Calculated properties

DFT (r2SCAN) gives AlB2-type B₂Zr in P6/mmm, No. 191 a cell parameter a of 3.168 Å, a cell length c of 3.551 Å, a ρ of 6.073 g/cm³ and a mean NN distance of 2.069 Å. Experimentally, it has a = 3.17, c = 3.53 Å and a density of 6.1 g/cm³ (theoretical density).

DD-PBE0 predicts that hexagonal La₂O₃ in P3̄m1, No. 164 has a calculated energy band gap of 5.7 eV. Experimentally, it has a band gap of 6.0 eV (approximate).